Within r2SCAN, Zn substituting for Al (site 2 of 2) in Ti5Ru8Al3 (P2/m) (1 in 6) is found to have a near-Fermi-level density of states (DOS, window half-width ≈ 0.4 eV) of 0.433 states/eV per atom.

H substituting for N in MoN (P3m1) (1 in 18) was studied in r2SCAN, where its near-Fermi-level density of states (DOS, window half-width ≈ 0.4 eV) equals 0.484 states/eV per atom.

A N dopant on a C site (N_{C}) in In2Ti4CO (P-3m1) (substituted fraction x = 1/4) was studied in AM05, where its near-Fermi-level density of states (DOS, window half-width ≈ 0.4 eV) equals 0.581 states/eV per atom.

Within LDA, a Ce dopant on a Zr site (Ce_{Zr}) in AlB2-type ZrB2 (substituted fraction x = 1/8) is found to have a near-Fermi-level density of states (DOS, window half-width ≈ 0.4 eV) of 0.286 states/eV per atom.

Within PBEsol, Ga4Pt3IrLa2 (P-4m2) is found to have a near-Fermi-level density of states (DOS, window half-width ≈ 0.4 eV) of 0.568 states/eV per atom.

Ta2Si3C5 (Cm) was studied in r2SCAN+rVV10, where its near-Fermi-level density of states (DOS, window half-width ≈ 0.4 eV) equals 0.347 states/eV per atom.

Within AM05, a neutral N interstitial in Ba2Rh5Ge4 (Fmmm) (33-atom cell) is found to have a near-Fermi-level density of states (DOS, window half-width ≈ 0.4 eV) of 0.396 states/eV per atom.

A Ba dopant on a Sr site (Ba_{Sr}) (site 3 of 3) in Bi3Sr7O2 (I4/mmm) (substituted fraction x = 1/14) was studied in r2SCAN+SOC, where its near-Fermi-level density of states (DOS, window half-width ≈ 0.4 eV) equals 0.421 states/eV per atom.

Within PBEsol, a neutral Ca-on-Y antisite (Ca_{Y}) in YCaSeS (R3m) (supercell of 28 atoms) is found to have a near-Fermi-level density of states (DOS, window half-width ≈ 0.4 eV) of 0.321 states/eV per atom.

Within LDA, Ir4SiGe (Pmn21) is found to have a near-Fermi-level density of states (DOS, window half-width ≈ 0.4 eV) of 0.535 states/eV per atom.

A neutral B vacancy (V_{B}) in GaInNb4B2 (P-6m2) (supercell of 32 atoms) was studied in MS1, where its near-Fermi-level density of states (DOS, window half-width ≈ 0.4 eV) equals 0.456 states/eV per atom.

MoScCa2O6 (C2/m) was studied in PBEsol, where its near-Fermi-level density of states (DOS, window half-width ≈ 0.4 eV) equals 0.383 states/eV per atom, its spin polarisation of the electronic states near the Fermi level equals 36.75 % and its highest spin moment of any atom equals 0.392 μB.

HfWC (P31m) was studied in r2SCAN, where its near-Fermi-level density of states (DOS, window half-width ≈ 0.4 eV) equals 0.439 states/eV per atom.

A neutral Se vacancy (site 7 of 8) in Nb2WMoSe8 (P1) (24-atom cell) was studied in rVV10, where its near-Fermi-level density of states (DOS, window half-width ≈ 0.4 eV) equals 0.449 states/eV per atom.

Mg substituting for Mn in Mn2Al (I4/mmm) (1 in 18) was studied in HSE06 (remark: doubtful: the k-mesh, or the interpolation on it, may be too coarse), where its near-Fermi-level density of states (DOS, window half-width ≈ 0.4 eV) equals 0.509 states/eV per atom.

Mg3AuN (Pm-3m) was studied in HISS, where its near-Fermi-level density of states (DOS, window half-width ≈ 0.4 eV) equals 0.258 states/eV per atom.

Measurements on Pd3Co (phase not stated) find an ordered moment of 1.92 μB (for Co, neutron diffraction). Within r2SCAN-L, Pd3Co (P6_3/mmc) is found to have a near-Fermi-level density of states (DOS, window half-width ≈ 0.4 eV) of 1.197 states/eV per atom, a spin polarisation of the electronic states near the Fermi level of -61.02 % and a highest spin moment of any atom of 2.133 μB.

An Al dopant on a Nb site (Al_{Nb}) in rock salt NbC (Fm-3m) (substituted fraction x = 1/27) was studied in HSE06, where its near-Fermi-level density of states (DOS, window half-width ≈ 0.4 eV) equals 0.285 states/eV per atom.

Within r2SCAN, a neutral Ga vacancy (site 1 of 3) in Y2Pd3CuGa4 (P-4m2) (30-atom cell) is found to have a near-Fermi-level density of states (DOS, window half-width ≈ 0.4 eV) of 0.530 states/eV per atom.

Al3NiSr3Ge2 (P31m) was studied in mBEEF, where its near-Fermi-level density of states (DOS, window half-width ≈ 0.4 eV) equals 0.415 states/eV per atom.

Within SOGGA11, a Nb dopant on a Mo site (Nb_{Mo}) in Cu3MoTi4 (P4/mmm) (substituted fraction x = 1/4) is found to have a near-Fermi-level density of states (DOS, window half-width ≈ 0.4 eV) of 1.174 states/eV per atom, a spin polarisation of the electronic states near the Fermi level of 3.30 %, a net μ_spin per cell of 6.486 μB and a highest spin moment of any atom of 0.503 μB.

Mo2Ta2Se5Te3 (P3m1) was studied in HSE06, where its near-Fermi-level density of states (DOS, window half-width ≈ 0.4 eV) equals 0.153 states/eV per atom, its spin polarisation of the electronic states near the Fermi level equals -16.35 % and its highest spin moment of any atom equals 0.489 μB.

Sr2Pd3ZnSi4 (P-4m2) was studied in HISS, where its near-Fermi-level density of states (DOS, window half-width ≈ 0.4 eV) equals 0.309 states/eV per atom.

MgSc3Ru2 (P4/mmm) was studied in AM05, where its near-Fermi-level density of states (DOS, window half-width ≈ 0.4 eV) equals 0.570 states/eV per atom.

A neutral Ni-on-Mg antisite in MgRuNiGa (F-43m) (32-atom cell) was studied in LDA, where its near-Fermi-level density of states (DOS, window half-width ≈ 0.4 eV) equals 0.528 states/eV per atom.

Within LDA, Fe substituting for Si in TaSi2 (P3112) (1 in 18) is found to have a near-Fermi-level density of states (DOS, window half-width ≈ 0.4 eV) of 0.359 states/eV per atom, a spin polarisation of the electronic states near the Fermi level of -13.78 %, a net μ_spin per cell of 2.648 μB and a highest spin moment of any atom of 2.324 μB.

Neutral O in an interstitial position (O_{i}) in Zn2Ni6Ge (P-62m) (supercell of 27 atoms) was studied in HSE06, where its near-Fermi-level density of states (DOS, window half-width ≈ 0.4 eV) equals 0.422 states/eV per atom.

Within HSE06, a neutral La vacancy (next to 4 Sb and 2 Se) in La2SbSe (P4/mmm) (32-atom cell) (remark: doubtful) is found to have a near-Fermi-level density of states (DOS, window half-width ≈ 0.4 eV) of 0.287 states/eV per atom.

Within PBEsol, Li substituting for Cu in Sc5Fe2Cu (Fmmm) (1 in 4) is found to have a near-Fermi-level density of states (DOS, window half-width ≈ 0.4 eV) of 1.142 states/eV per atom.

An Au dopant on a Mg site (Au_{Mg}) in AlTi3Mg2S8 (R-3m) (substituted fraction x = 1/4) was studied in MS1, where its near-Fermi-level density of states (DOS, window half-width ≈ 0.4 eV) equals 0.256 states/eV per atom, its spin polarisation of the electronic states near the Fermi level equals 96.14 %, its net μ_spin per cell equals 4.999 μB and its highest spin moment of any atom equals 0.844 μB.

Within r2SCAN, a vanadium dopant on a Ti site (site 1 of 3) in Ni2Ti4P3 (Amm2) (substituted fraction x = 1/16) is found to have a near-Fermi-level density of states (DOS, window half-width ≈ 0.4 eV) of 0.556 states/eV per atom.

Within SG4, a neutral Sr vacancy in SrCaAg2 (Pmma) (32-atom cell) is found to have a near-Fermi-level density of states (DOS, window half-width ≈ 0.4 eV) of 0.555 states/eV per atom.